wolfram (W) (Pm-3n), Ag_i diffusion | PBEsol on r²SCAN geometries (remark: not checked against measurements; activation energies built on it missed their lab check) | migration barrier (in all three dimensions) 0.42 eV